According to r2SCAN, rhombohedral ordered Mg2Ge0.5Si0.5 in R-3m has a net magnetic moment μ of 0.0 μ_B/atom.